DFT results

nitrogen vacancy near the Al<sub>2</sub>O<sub>3</sub>/GaN(0001) interface, 0.9 Å into the GaN from interface 2, the N face, (000-1), of GaN against Al2O3, total charge +2, reaction: H in the N vacancy → the vacancy + H on a nearby anion by r2SCAN + harmonic transition-state theory (remark: one path at one site in one model; only H's modes are counted; no tunnelling; not checked against measurements) => forward kinetic isotope effect, k<sub>H</sub>/k<sub>D</sub>, at 125 °C 1.3, forward kinetic isotope effect, k<sub>H</sub>/k<sub>D</sub>, at 400 °C 1.4